Simulation summary

formula & space group & functional & length of lattice vector a [Å] & lattice constant c [Å] & experiment \\
\hline
BiTeI (bismuth telluride iodide) & P3m1 & revTPSS & 4.357 & 7.286 & a = 4.31, c = 6.83 Å (CdI2 type (C6)) \\
Tl$_2$O (thallous oxide) & R$\bar{3}$m & revTPSS & 3.506 & 38.089 & a = 3.516, c = 37.84 Å (anti-CdI2 polytype, rhombohedral) \\